DFT results

Crystal & Space group & System & Theory & Remark & Result \\
\hline
rhombohedral In$_{3}$AlPAs$_{3}$ & R3m, rhombohedral & ε_[1$\bar{1}$00] = -3%, uniaxial & DFT (r2SCAN) & - & calculated minimum vertical band gap 0.633 eV \\
NaAgN2O6 & R-3 & - & DFT-PBEsol & - & bulk modulus B$_{0}$ 36 GPa \\
tetragonal HfRhCuZn & I$\bar{4}$m2, tetragonal & - & DFT-PBEsol & - & lowest zone-centre optic mode frequency (negative when imaginary) 113.6 cm⁻¹; phonon-limited basal-plane resistivity at 300 K 43.29 micro-ohm cm; c-axis electron-phonon resistivity at 300 K 143.0 micro-ohm cm; λ$_{ep}$ 0.241; electron mean free path (EMFP) at 300 K 7.292 nm \\
chalcopyrite ZnSiP2 & I-42d & - & AM05 & - & V/N 18.8 Å³ per atom \\
tetragonal Al$_{2}$Sc$_{2}$Zr & I4/mmm, tetragonal & - & TM & - & density of states within about 0.2 eV of the Fermi energy 0.949 states/eV per atom \\
orthorhombic Al$_{2}$Ga$_{3}$BP$_{6}$ & Pmm2, orthorhombic & - & DFT-PBEsol & - & speed of sound (longitudinal, polycrystalline) 7.015 km/s; transverse sound velocity v$_{t}$ of the polycrystalline aggregate 4.026 km/s; Debye temperature Θ$_{D}$ from the average sound velocity 502.2 K \\
Na3LiSn2O6 & P1 & - & DFT (r2SCAN) & - & volumetric mass density 4.064 g/cm³; average nearest-neighbor distance ⟨d$_{NN}$⟩ 2.050 Å; lattice parameter a 5.725 Å; lattice constant b 5.979 Å; c lattice constant 6.012 Å; Na–neighbour distance averaged over the 5 closest atoms 2.345 Å \\
monoclinic Mo$_{2}$SiGe & P2/m, monoclinic & - & DFT-PBEsol & - & bulk modulus B$_{0}$ 197 GPa \\
trigonal Ca$_{3}$S$_{2}$Se & P$\bar{3}$m1, trigonal & - & PET-MAD-S 1.6 (machine-learned potential) & - & Hill shear modulus 38.85 GPa; Young's modulus E in the Hill approximation 94.81 GPa; second-order elastic constant C$_{11}$ 105.7 GPa; second-order elastic constant C$_{12}$ 28.51 GPa; second-order elastic constant C$_{13}$ 35.11 GPa; second-order elastic constant C$_{33}$ 99.46 GPa \\
cubic BaSrAgBi & F$\bar{4}$3m, cubic & biaxially strained by +4.5% in the (111) plane & DFT (r2SCAN) & without LO-TO splitting & maximum zone-center phonon frequency (no LO-TO splitting) 101 cm⁻¹ \\
Na2PbSnCl6 & R3 & -3% uniaxial strain along [0001] & DFT-PBEsol & without LO-TO splitting & maximum zone-center phonon frequency (no LO-TO splitting) 228 cm⁻¹ \\
phenacite-type Ge$_{3}$N$_{4}$ & - & - & DFT-PBEsol & - & V/N 12.4 Å³ per atom \\